DFT results

Calculations on an F atom (bonded to W; accepting 2 H bonds from O) of intact adsorbed WF6 on β-Si3N4(0001) with 6.0 OH and 6.0 NH per nm² (coverage 0.67 per nm²) with HSE06 ΔSCF on r2SCAN+rVV10 geometries (remark: its lab check passed, but had no case like this; the surface is metastable, as it has a lower form; a bond of the surface opens) yield a F 1s core ionization energy (relative to the vacuum level of the surface with no adsorbate, calibrated using one experimental peak) of 690.28 eV.
Calculations on a vacancy of B in h-BN [P63/mmc] (at the measured lattice, charge 0, spin 1/2, about C2v symmetry, nucleus: N with 2 B at 1.40 to 1.41 Å, with the most spin, mean of 2 alike) with r2SCAN on HSE06 geometries (remark: may be spin-contaminated) yield a ¹⁴N NQCC of 4.69 MHz and a spin-up minus spin-down electron count in the atom's Voronoi cell of 0.790 electrons.